Mg-doped AlP (F-43m, 6.25% of Al sites substituted, 1.5×10²¹ cm⁻³), periodically repeated neutral dopants, lattice constants fixed at the undoped r2SCAN values, no SOC
functional: TASK on r²SCAN geometries
remark: not checked against measurements
depth of EF below the valence-band edge for rigid undoped-host bands with the same hole count: 0.213 eV
DOS at the Fermi level in the rigid-band approximation (undoped host, same hole density): 1.1e+22 per eV per cm³

GaAlAs₂ (P-4m2) at a substitutional Be doping level of 1.4×10²¹/cm³ (12.5% of Al positions), ordered alloy, periodically repeated neutral dopants, lattice constants fixed at the undoped r2SCAN values, no SOC
functional: HSE06 on r²SCAN geometries
remark: not checked against measurements
depth of EF below the valence-band edge for rigid undoped-host bands with the same hole count: 0.292 eV
DOS at the Fermi level in the rigid-band approximation (undoped host, same hole density): 7.4e+21 per eV per cm³

Be-doped BAs (F-43m, 6.25% of B sites substituted, 2.3×10²¹ cm⁻³), periodically repeated neutral dopants, lattice constants fixed at the undoped r2SCAN values, no SOC
functional: TASK on r²SCAN geometries
remark: not checked against measurements
εv − εF for the undoped host with a jellium background at matched hole concentration: 0.667 eV

N-doped HfS₂ (P3̅m1), 5.56% N_S, 1.7×10²¹ cm⁻³, bulk layered structure, periodically repeated neutral impurities, r2SCAN+rVV10 lattice of the pure host, spin-orbit coupling not included
functional: TASK on r²SCAN+rVV10 geometries
remark: not checked against measurements
distance of EF below the VB edge: 0.215 eV
EC − EF: 2.433 eV

heavily Mg-doped GaAlAs₂ (P-4m2) with 6.25% substitution on the Al sublattice (6.8×10²⁰ cm⁻³), ordered alloy, periodically repeated neutral dopants, lattice constants fixed at the undoped r2SCAN values, no SOC
functional: TASK on r²SCAN geometries
remark: not checked against measurements
depth of EF below the valence-band edge for rigid undoped-host bands with the same hole count: 0.192 eV
DOS at the Fermi level in the rigid-band approximation (undoped host, same hole density): 5.7e+21 per eV per cm³

GaSb (F-43m) with C on 6.25% of the Sb sites (1.1×10²¹ cm⁻³), periodic array of neutral dopants, at the undoped r2SCAN+rVV10 lattice, no spin-orbit coupling
functional: HSE06 on r²SCAN geometries
remark: not checked against measurements
depth of EF below the valence-band edge for rigid undoped-host bands with the same hole count: 0.386 eV
DOS at the Fermi level in the rigid-band approximation (undoped host, same hole density): 4.7e+21 per eV per cm³

Mg-doped AlAs (F-43m, 3.4×10²⁰ cm⁻³, 1.56% of Al sites substituted), periodically repeated neutral dopants, lattice constants fixed at the undoped r2SCAN values, no SOC
functional: r²SCAN
remark: not checked against measurements
εv − εF for the undoped host with a jellium background at matched hole concentration: 0.090 eV

Hg-doped GaAs (F-43m, 6.9×10²⁰ cm⁻³, 3.12% of Ga sites substituted), periodically repeated neutral dopants, lattice constants fixed at the undoped r2SCAN values, no SOC
functional: LAK on r²SCAN geometries
remark: not checked against measurements
εv − εF for the undoped host with a jellium background at matched hole concentration: 0.221 eV

InAlP2 (P-4m2) with Cd on 3.12% of the Al sites (3.4×10²⁰ cm⁻³), ordered alloy, periodic array of neutral dopants, at the undoped r2SCAN lattice, no spin-orbit coupling
functional: TASK on r²SCAN geometries
remark: not checked against measurements
εv − εF for the undoped host with a jellium background at matched hole concentration: 0.155 eV

Si-doped BP (F-43m, 6.25% of P sites substituted, 2.7×10²¹ cm⁻³), periodically repeated neutral dopants, lattice constants fixed at the undoped r2SCAN values, no SOC
functional: r²SCAN
remark: not checked against measurements
depth of EF below the valence-band edge for rigid undoped-host bands with the same hole count: 0.552 eV
DOS at the Fermi level in the rigid-band approximation (undoped host, same hole density): 7.8e+21 per eV per cm³

P_Se-substituted γ-InSe (R3m) at an P fraction of 3.12% on the Se site, 5.3×10²⁰ cm⁻³, 3D bulk layered phase, charge-neutral ordered dopants, site bonded to 3 In, lower half of its layer along z, undoped r2SCAN+rVV10 cell, 3m dopant site, no spin-orbit
functional: LAK on r²SCAN+rVV10 geometries
remark: not checked against measurements; another form is close in energy, and other methods may prefer it
distance of EF below the VB edge: 0.274 eV
EC − EF: 1.345 eV

γ-InSe (R3m) with 6.25 at.% of the Se sublattice occupied by As (1.1×10^21 cm^-3), 3D bulk layered phase, charge-neutral ordered dopants, site bonded to 3 In, lower half of its layer along z, undoped r2SCAN+rVV10 cell, 3m dopant site, no spin-orbit
functional: TASK on r²SCAN+rVV10 geometries
remark: not checked against measurements; another form is close in energy, and other methods may prefer it
εv − εF for the undoped host with a jellium background at matched hole concentration: 0.481 eV

InSb (F-43m) with Sn on 3.12% of the Sb sites (4.5×10²⁰ cm⁻³), periodic array of neutral dopants, at the undoped r2SCAN+rVV10 lattice, no spin-orbit coupling
functional: r²SCAN
remark: not checked against measurements
depth of EF below the valence-band edge for rigid undoped-host bands with the same hole count: 0.200 eV
DOS at the Fermi level in the rigid-band approximation (undoped host, same hole density): 3.6e+21 per eV per cm³

Zn-doped InSb (F-43m, 2.3×10²⁰ cm⁻³, 1.56% of In sites substituted), regular array of uncharged dopant atoms, r2SCAN+rVV10-optimized cell of the undoped host, spin-orbit effects omitted
functional: TASK on r²SCAN geometries
remark: not checked against measurements
depth of EF below the valence-band edge for rigid undoped-host bands with the same hole count: 0.134 eV
DOS at the Fermi level in the rigid-band approximation (undoped host, same hole density): 2.6e+21 per eV per cm³

Mg-doped AlAs (F-43m, 6.8×10²⁰ cm⁻³, 3.12% of Al sites substituted), periodically repeated neutral dopants, lattice constants fixed at the undoped r2SCAN values, no SOC
functional: LAK on r²SCAN geometries
remark: not checked against measurements
depth of EF below the valence-band edge for rigid undoped-host bands with the same hole count: 0.146 eV
DOS at the Fermi level in the rigid-band approximation (undoped host, same hole density): 6.9e+21 per eV per cm³

Hg-doped InP (F-43m, 6.25% of In sites substituted, 1.2×10²¹ cm⁻³), regular array of uncharged dopant atoms, r2SCAN+rVV10-optimized cell of the undoped host, spin-orbit effects omitted
functional: TASK on r²SCAN geometries
remark: not checked against measurements
distance of EF below the VB edge: 0.249 eV
EC − EF: 1.912 eV